Calculated properties

- Sr2Mg3GaSn4 (P-4m2, tetragonal), neutral V(Sn) center (site 3 of 3), 30-atom host supercell, chemical potentials taken from the elemental phases: PET-OMat-S (machine-learned potential) defect formation energy 1.21 eV
- La5ZnPb3 (P63/mcm, hexagonal), neutral V(Zn) center, 36-atom host supercell, chemical potentials taken from the elemental phases: DFT-r2SCAN defect formation energy 0.28 eV
- La3Zn2Ga (Cmmm, orthorhombic), neutral V(Ga) center, 24-atom host supercell, chemical potentials taken from the elemental phases: PET-MAD-S 1.6 (machine-learned potential) defect formation energy 1.63 eV
- Co7Ni2 (P-31m, trigonal), neutral Ni(Co) center (next to 6 Co and 6 Ni), 27-atom simulation cell, Ni-rich chemical potentials: DFT-r2SCAN defect formation energy 0.06 eV
- Al7PAs6 (R3m, rhombohedral), neutral V(As) center (site 6 of 6), 42-atom host supercell, chemical potentials taken from the elemental phases: DFT (LDA) (remark: doubtful: it includes the strain energy of another functional's geometry) defect formation energy 4.24 eV
- Ca2Ir3O8 (R-3m, rhombohedral), neutral V(Ir) center, 26-atom host supercell, chemical potentials taken from the elemental phases: DFT-PBEsol defect formation energy 2.48 eV
- Ba3NbCr2O9 (P-3m1, trigonal), neutral V(Ba) center (site 2 of 2), 30-atom host supercell, chemical potentials taken from the elemental phases: rMS-RPBEl (remark: doubtful: it includes the strain energy of another functional's geometry) defect formation energy 7.02 eV
- MgLaSb2 (P4/nmm, tetragonal), neutral Mg(Sb) center (8-fold site), 32-atom host supercell, chemical potentials taken from the elemental phases: PET-OMat-S (machine-learned potential) defect formation energy 1.05 eV
- ordered InAs0.6Sb0.4 (C2/m, monoclinic), neutral H(i) center, 30-atom host supercell, chemical potentials taken from the elemental phases: DFT-PBEsol defect formation energy 0.31 eV
- Hf3Si3N8 (C2), neutral N vacancy (site 3 of 4), 28-atom cell, from the pure elements: SevenNet-l3i5 (machine-learned potential) defect formation energy 3.74 eV
- Nb10Ge7 (P-31m, trigonal), neutral H(i) center, 34-atom simulation cell, Nb-rich chemical potentials: DFT-HSE06 (remark: doubtful: it includes the strain energy of another functional's geometry) defect formation energy -0.08 eV
- Ag5In2Sn (Pmmm, orthorhombic), neutral V(Ag) center (site 2 of 4), 32-atom host supercell, chemical potentials taken from the elemental phases: DFT-PBEsol defect formation energy 0.14 eV
- Mg3CdZn2Se6 (Cm, monoclinic), neutral V(Mg) center (site 1 of 3), 36-atom host supercell, chemical potentials taken from the elemental phases: DFT-HSE06 (remark: doubtful: it includes the strain energy of another functional's geometry) defect formation energy 5.79 eV
- K2Ca2PAs (P4mm, tetragonal), neutral V(Ca) center, 24-atom host supercell, chemical potentials taken from the elemental phases: DFT-PBEsol defect formation energy 4.22 eV
- GaGe2Sb (I-42d, tetragonal), neutral Ga(Sb) center, 32-atom host supercell, chemical potentials taken from the elemental phases: optB88-vdW (remark: doubtful: it includes the strain energy of another functional's geometry) defect formation energy -0.15 eV
- V6Ge2P (P31m, trigonal), neutral O(i) center, 27-atom host supercell, chemical potentials taken from the elemental phases: DFT (LDA) (remark: doubtful: it includes the strain energy of another functional's geometry) defect formation energy -3.04 eV
- PbSn3Se4 (Cmmm, orthorhombic), neutral V(Pb) center, 32-atom host supercell, chemical potentials taken from the elemental phases: DFT (LDA) (remark: doubtful: it includes the strain energy of another functional's geometry) defect formation energy 1.81 eV
- GaBAs2 (Fmm2), neutral Ga-on-B antisite (site 1 of 2), 32-atom cell, from the pure elements: SCAN (remark: doubtful: it includes the strain energy of another functional's geometry) defect formation energy -0.56 eV
- Pd2AuTe6 (P-31m, trigonal), neutral V(Te) center, 27-atom host supercell, chemical potentials taken from the elemental phases: DFT-HSE06 (remark: doubtful: it includes the strain energy of another functional's geometry) defect formation energy 0.30 eV
- ordered Si0.5Ge0.25Sn0.25 (I212121, orthorhombic), neutral Sn(Si) center (next to 2 Ge and 2 Si), 32-atom host supercell, chemical potentials taken from the elemental phases: PET-MAD-S 1.6 (machine-learned potential) defect formation energy 0.12 eV
- Pd5Au2Cu (Pbam, orthorhombic), neutral Pd(Cu) center, 32-atom host supercell, chemical potentials taken from the elemental phases: PET-OMAD-S (machine-learned potential) defect formation energy 0.19 eV
- Sr2Zn4Ga3Ge (C222, orthorhombic), neutral Ga(Zn) center (site 3 of 3), 30-atom host supercell, chemical potentials taken from the elemental phases: DFT-PBEsol defect formation energy -0.21 eV
- CaCu12 (C2/m, monoclinic), neutral C(i) center, 26-atom simulation cell, Ca-rich chemical potentials: DFT-PBEsol defect formation energy 2.00 eV
- Y4IrTe3 (Cmmm, orthorhombic), neutral Y(Te) center (site 1 of 2), 32-atom host supercell, chemical potentials taken from the elemental phases: r2SCAN+SOC (remark: doubtful: it includes the strain energy of another functional's geometry) defect formation energy 5.44 eV
- SnPtSe4 (P-3m1, trigonal), neutral V(Sn) center, 24-atom host supercell, chemical potentials taken from the elemental phases: optB88-vdW (remark: doubtful: it includes the strain energy of another functional's geometry) defect formation energy 2.49 eV
- Sr2Pd4As3Sb (P-4m2, tetragonal), neutral Sb(Pd) center (site 1 of 3), 30-atom host supercell, chemical potentials taken from the elemental phases: mBEEF (remark: doubtful: it includes the strain energy of another functional's geometry) defect formation energy 1.52 eV
- SnGe6Se3Te4 (Cm, monoclinic), neutral V(Se) center (site 1 of 3), 42-atom host supercell, chemical potentials taken from the elemental phases: rVV10 defect formation energy 2.60 eV
- CsH6AsC2Se2 (C2/c, monoclinic), neutral V(As) center, 48-atom host supercell, chemical potentials taken from the elemental phases: r2SCAN+rVV10 defect formation energy 1.83 eV
- InGa3N2Sb2 (R3m, rhombohedral), neutral V(Ga) center (next to 4 Sb), 32-atom host supercell, chemical potentials taken from the elemental phases: DFT-r2SCAN defect formation energy -0.46 eV
- CaPt2ZnSi (P4/nmm, tetragonal), neutral Zn(i) center, 30-atom host supercell, chemical potentials taken from the elemental phases: DFT-HSE06 (remark: doubtful: it includes the strain energy of another functional's geometry) defect formation energy 1.85 eV
- Sc2Fe3Ir (R-3m), neutral Fe-on-Sc antisite, 24-atom cell, from the pure elements: DFT-PBEsol defect formation energy 1.83 eV
- MgLa2Ni3Sb4 (P-4m2, tetragonal), neutral Mg(Sb) center (site 3 of 3), 30-atom host supercell, chemical potentials taken from the elemental phases: DFT-PBEsol defect formation energy 2.09 eV